Formula, Functional, Remark, Result
atomic F adsorbed on Ni-terminated δ-Ni2Si(100) (axes b < a < c), rev-vdW-DF2, -, vibrational zero-point energy change accompanying adsorption 0.05 eV; net QTAIM charge on the adsorbate -0.86 e; ΔΦ upon adsorption (1 adsorbate per 1.05 nm²) 0.19 eV; highest harmonic wavenumber of the adsorbate 565 1/cm
SiH3N(CH3)2 adsorbed on the Mo (321) facet, rev-vdW-DF2, "some starts fell apart, so it may be short-lived", vibrational zero-point energy change accompanying adsorption -0.04 eV; net QTAIM charge on the adsorbate -0.79 e; ΔΦ upon adsorption (1 adsorbate per 1.11 nm²) -0.53 eV; highest harmonic wavenumber of the adsorbate 3016 1/cm